Calculated properties

crystal; theory; remark; site-to-site scatter (1σ) next to voids of the energy to dissociate the molecule into two OH groups [eV]
single H₂O (molecular or dissociated into 2 OH) in a-InGaO (In:Ga = 1:5); HSE06; "a learned potential made the glass; not checked against measurements, and a related check on crystals missed"; 0.26
single H₂O (molecular or dissociated into 2 OH) in a-InZnO (In:Zn = 2:1); HSE06; "a learned potential made the glass; not checked against measurements, and a related check on crystals missed"; 0.39